DFT results

Within HSEsol, Sn4Se3STe4 (Cm) (remark: doubtful: it includes the strain energy of another functional's geometry) is found to have an energy relative to the composition-weighted average of SnSTe and SnSeTe in their P21/m forms of 0.648 meV atom⁻¹.